compound & symmetry & system & experimental value & functional & remark & result \\
\hline
Li2ZnGeS4 & I-42m & - & Li2ZnGeS4 (β, monoclinic, Pc): band gap 3.49 eV & r2SCANh & - & calculated smallest direct gap 3.353 eV \\
AlNbO4 (aluminium niobate) & I4_1md & shear strain of +1.5% between the [001] and [100] directions & - & r2SCAN & without LO-TO splitting & highest zone-center phonon frequency 866 cm⁻¹ \\
ordered Mg0.75Cd0.25S0.25Se0.25Te0.5 & Cm & at a pressure of 3 GPa & - & r2SCAN & - & calculated smallest direct gap 2.177 eV \\
MgZnCdSeTe2 & C2 & - & - & LDA & - & mean electron effective mass 0.09 electron masses \\
FeTaO4 (iron(III) tantalate) & F222 & - & - & HSE06 & - & formation energy -2.4 eV per atom \\
cubic gallium antimonide & - & - & band gap 0.7 eV (sphalerite) & r2SCAN & - & calculated band gap 0.4 eV \\
MgH2 & Fm-3m & - & MgH2 (tetragonal, P42/mnm): density 1.45 g/cm³ (298 K) & r2SCAN & - & density 1.671 g/cm³; mean distance to the nearest neighbour 2.040 Å; lattice constant a 4.712 Å; shortest distance from Mg to another atom 2.040 Å \\
Al4P3As & Amm2 & -3% biaxial strain in the (010) plane & - & r2SCAN & without LO-TO splitting & highest zone-center phonon frequency 460 cm⁻¹ \\